Computed values

We ran r²SCAN+rVV10 on HgThSe4 (space group C2/m) and found that its magnetization M is 0.0 μB per atom.

We ran DFT-r2SCAN on TiO2 (space group Pn-3m) and found that its bulk elastic modulus is 197 GPa. When TiO2 (rutile, P42/mnm) is measured, the bulk modulus is 216 GPa (298 K).

When Zr2GeO6 (space group P-1, No. 2) is calculated with DFT-r2SCAN, the density ρ is 5.95 g/cm^3, the decomposition energy (negative if stable) is 22 meV atom⁻¹ and the cohesive energy (E_coh) is 6.68 eV per atom.

We ran DFT-HSE06 on Mn2MoO6 (space group P-1) and found that its theoretical bandgap is 3.1 eV.